* Co$_{6}$Fe$_{2}$NiSi$_{3}$ (No. 139): GGA-PBEsol cell volume per atom 10.5 Å³/atom